Computed values

formula	symmetry	system	theory	remark	result
InGaZnO4	P2/m	Co on Ga's site, with its cations ordered, net spin 4 μB at charge 0 and 3 μB at charge -1	DFT-r2SCAN	-	ΔQ in the one-dimensional configuration coordinate diagram (0/-1) 2.25 amu^½ Å; largest atom displacement on changing charge state, 0/-1 0.15 Å
4H-SiC(11-20) with H on all other sites	-	reaction H(g) + NH2* → NH* + H2(g) (abstraction by a radical) at a surface Si atom, a neighbouring C bears H, 1.07 nm² cell	HSE06-D3(BJ)//r2SCAN+rVV10	r2SCAN+rVV10 missed its lab check on barriers	barrier height referenced to the adsorbed state 0.56 eV; E_TS − E(separated reactants) 0.55 eV; reverse barrier from the adsorbed products 0.31 eV; max(E_j − E_i) over all states i and later states j of the reaction path, including the desorbed state 0.56 eV
Si-rich hydrogenated amorphous silicon nitride (a-SiN:H, 13 at.% H, Si₅₂N₅₆H₁₆ supercell)	-	reaction Si-N + NH3 → Si-NH2 + H-N of one molecule with one Si-N bond, at one 1.71 Å bond picked as typical, with the attacked Si bonded to 1 H and 3 N, and the leaving N to 3 Si at angles of 115° and 118° to the bond	transition-state theory on r2SCAN+rVV10	not checked against measurements; the glass is a bond-switching model; other bonds change too; includes the molecule's move from another atom, where it may react more easily; the attacked bond doesn't fully break; no tunnelling or back reaction	decadic logarithm of the kinetic prefactor in s⁻¹ with the zero-point vibrational term at 25 °C 14.8; log10 of the rate constant in s⁻¹ from the pre-reaction complex at 400 °C -4.0; decadic logarithm of the kinetic prefactor in s⁻¹ with the zero-point vibrational term at 400 °C 13.8; log10 of the rate constant in s⁻¹ from the pre-reaction complex at 900 °C 3.3; decadic logarithm of the kinetic prefactor in s⁻¹ with the zero-point vibrational term at 900 °C 13.5
reaction C2* → 2 C* on N-terminated ε-TaN(10-11)	-	-	RPBE//rev-vdW-DF2	a much lower path may exist	transition-state energy relative to the adsorbed reactant 3.19 eV